First-principles data

compound	symmetry	case	method	electron-phonon coupling constant λ	mean free path of electrons at room temperature [nm]
MoW2	Cmme	on the lattice of TaW2	r²SCAN	0.337	13.57